Calculated properties

compound, case, functional, remark, result
gaseous C3F3, name: trifluoropropargyl radical, G0W0@ωB97X-D3(BJ)//ωB97X-D3(BJ), not checked against measurements, "vertical ionization energy from occupied level 13 (counted from the HOMO, degenerate levels as one) 24.1 eV; vertical ionization energy from occupied level 14 (counted from the HOMO, degenerate levels as one) 26.2 eV; vertical ionization energy from occupied level 15 (counted from the HOMO, degenerate levels as one) 38.8 eV; vertical ionization energy from occupied level 16 (counted from the HOMO, degenerate levels as one) 39.7 eV; vertical ionization energy from occupied level 17 (counted from the HOMO, degenerate levels as one) 40.5 eV"
gaseous MoO2Br2, name: dibromodioxomolybdenum, G0W0@ωB97X-D3(BJ)//ωB97X-D3(BJ), not checked against measurements, "vertical ionization energy from occupied level 13 (counted from the HOMO, degenerate levels as one) 29.0 eV"
gaseous Ru(PhEt), name: (ethylbenzene)ruthenium, G0W0@ωB97X-D3(BJ)//ωB97X-D3(BJ), not checked against measurements, "vertical ionization energy from occupied level 13 (counted from the HOMO, degenerate levels as one) 12.6 eV; vertical ionization energy from occupied level 14 (counted from the HOMO, degenerate levels as one) 13.1 eV; vertical ionization energy from occupied level 15 (counted from the HOMO, degenerate levels as one) 13.6 eV; vertical ionization energy from occupied level 16 (counted from the HOMO, degenerate levels as one) 14.3 eV; vertical ionization energy from occupied level 17 (counted from the HOMO, degenerate levels as one) 14.7 eV; vertical ionization energy from occupied level 18 (counted from the HOMO, degenerate levels as one) 14.9 eV"
gaseous InMe(nPr), name: methyl(propyl)indium, G0W0@ωB97X-D3(BJ)//ωB97X-D3(BJ), not checked against measurements, "vertical ionization energy from occupied level 13 (counted from the HOMO, degenerate levels as one) 19.1 eV; vertical ionization energy from occupied level 14 (counted from the HOMO, degenerate levels as one) 21.4 eV; vertical ionization energy from occupied level 15 (counted from the HOMO, degenerate levels as one) 21.7 eV; vertical ionization energy from occupied level 16 (counted from the HOMO, degenerate levels as one) 23.8 eV; vertical ionization energy from occupied level 17 (counted from the HOMO, degenerate levels as one) 24.7 eV"
gaseous Y(OH)(OiPr)2, name: hydroxodiisopropoxoyttrium, G0W0@ωB97X-D3(BJ)//ωB97X-D3(BJ), not checked against measurements, "vertical ionization energy from occupied level 13 (counted from the HOMO, degenerate levels as one) 22.2 eV; vertical ionization energy from occupied level 14 (counted from the HOMO, degenerate levels as one) 23.9 eV; vertical ionization energy from occupied level 15 (counted from the HOMO, degenerate levels as one) 28.4 eV; vertical ionization energy from occupied level 16 (counted from the HOMO, degenerate levels as one) 28.7 eV; vertical ionization energy from occupied level 17 (counted from the HOMO, degenerate levels as one) 29.3 eV; vertical ionization energy from occupied level 18 (counted from the HOMO, degenerate levels as one) 32.3 eV"
gaseous NbCl5(OMe2), name: pentachloro(dimethyl ether)niobium, G0W0@ωB97X-D3(BJ)//ωB97X-D3(BJ), not checked against measurements, "vertical ionization energy from occupied level 13 (counted from the HOMO, degenerate levels as one) 15.3 eV; vertical ionization energy from occupied level 14 (counted from the HOMO, degenerate levels as one) 17.5 eV; vertical ionization energy from occupied level 15 (counted from the HOMO, degenerate levels as one) 17.5 eV; vertical ionization energy from occupied level 16 (counted from the HOMO, degenerate levels as one) 17.9 eV; vertical ionization energy from occupied level 17 (counted from the HOMO, degenerate levels as one) 22.6 eV; vertical ionization energy from occupied level 18 (counted from the HOMO, degenerate levels as one) 24.4 eV"
gaseous Cu(nacnac)(NH3), "name: ammine(N,N'-dimethyl-2,4-pentanediiminato)copper", G0W0@ωB97X-D3(BJ)//ωB97X-D3(BJ), not checked against measurements, "vertical ionization energy from occupied level 13 (counted from the HOMO, degenerate levels as one) 13.3 eV; vertical ionization energy from occupied level 14 (counted from the HOMO, degenerate levels as one) 13.4 eV; vertical ionization energy from occupied level 15 (counted from the HOMO, degenerate levels as one) 13.8 eV; vertical ionization energy from occupied level 16 (counted from the HOMO, degenerate levels as one) 14.0 eV; vertical ionization energy from occupied level 17 (counted from the HOMO, degenerate levels as one) 14.7 eV; vertical ionization energy from occupied level 18 (counted from the HOMO, degenerate levels as one) 15.0 eV"
gaseous Ta(O)H(OiPr)2, name: hydridodiisopropoxooxotantalum, G0W0@ωB97X-D3(BJ)//ωB97X-D3(BJ), not checked against measurements, "vertical ionization energy from occupied level 13 (counted from the HOMO, degenerate levels as one) 15.9 eV; vertical ionization energy from occupied level 14 (counted from the HOMO, degenerate levels as one) 16.7 eV; vertical ionization energy from occupied level 15 (counted from the HOMO, degenerate levels as one) 19.7 eV; vertical ionization energy from occupied level 16 (counted from the HOMO, degenerate levels as one) 19.8 eV; vertical ionization energy from occupied level 17 (counted from the HOMO, degenerate levels as one) 22.8 eV; vertical ionization energy from occupied level 18 (counted from the HOMO, degenerate levels as one) 24.7 eV"